{"compound": "γ-lithium iron dioxide", "method": "PBE+U", "density [g/cm³]": 4.23, "lab value": "LiFeO2 (cubic, Fm-3m): density = 4.368 g/cm³ (single crystal)"}
{"compound": "2H-WSe2", "space_group": "P63/mmc", "method": "r2SCAN+rVV10", "density [g/cm³]": 9.15, "energy above competing phases [meV/atom]": -614, "cohesive energy [eV/atom]": 5.21, "lab value": "density = 9 g/cm³ (hexagonal), cohesive energy = 5.13 eV per atom (heats of formation)"}
{"compound": "B2 TiOs", "space_group": "Pm-3m, no. 221", "method": "r²SCAN", "density [g/cm³]": 13.52, "cohesive energy [eV/atom]": 7.21, "states at Fermi level [per eV per atom]": 0.16}
{"compound": "NiRh3Al3", "space_group": "R-3, no. 148", "method": "r²SCAN", "density [g/cm³]": 8.26, "energy above competing phases [meV/atom]": 52, "cohesive energy [eV/atom]": 5.48, "states at Fermi level [per eV per atom]": 0.33}
{"compound": "Ca2CoGaO5", "space_group": "P1, no. 1", "method": "r2SCAN+U", "density [g/cm³]": 4.42, "energy above competing phases [meV/atom]": 32}
{"compound": "ZrNi3H4", "space_group": "Pmn21, no. 31", "method": "r²SCAN", "density [g/cm³]": 7.03, "energy above competing phases [meV/atom]": 44, "cohesive energy [eV/atom]": 3.89, "states at Fermi level [per eV per atom]": 0.19}
{"compound": "LiCuHgBr4", "space_group": "I-4, no. 82", "method": "r²SCAN", "density [g/cm³]": 4.96, "energy above competing phases [meV/atom]": 14, "cohesive energy [eV/atom]": 2.43}
{"compound": "LiCr3O8", "space_group": "C2/m, no. 12", "method": "r2SCAN+U", "density [g/cm³]": 3.44, "energy above competing phases [meV/atom]": -14}